Formula; Space group; Case; Functional; Remark; Result; expt.
scacchite (manganese chloride); R-3m, no. 166; -; DFT-r2SCAN; "not the ground state; doubtful: it includes the strain energy of another functional's geometry"; formation energy -1.6 eV/atom; formation enthalpy -481 kJ/mol (trigonal, 298 K)
CaN2; I4/mmm; (100) surface, 5.4 Å film; PET-OMAD-S (machine-learned potential); -; surface energy 0.6 J/m2; -
Hf4CN2; I-4m2; -; PET-OMat-S (machine-learned potential); -; volume 14 Å³/atom; -
face-centered cubic zinc; -; (001) slab, 5.8 Å film; DFT-PBEsol; doubtful: the k-mesh, or the interpolation on it, may be too coarse; work function 4.5 eV; Zn (P63/mmc): work function 4.3 eV (approximate value, photoelectric)
MgIn2Sn; Cmmm; -; DFT-r2SCAN; -; highest zone-centre vibration of the computed cell 179.2 cm⁻¹; -
In2Ga4P3Sb3; Pmm2, no. 25; neutral Sb-on-In antisite defect (SbIn), 24-atom cell, from the pure elements; DFT-PBEsol; -; formation energy 1.5 eV; -
wurtzite aluminum nitride; -; (10-10) slab, 13.5 Å film; DFT-PBEsol; -; surface energy 2.3 J/m2; -
ZrTiW12; Cmmm; -; TPSS; doubtful: it includes the strain energy of another functional's geometry; energy of mixing from TiW6 and ZrW6 in the Fmmm structure 0.797 meV/atom; -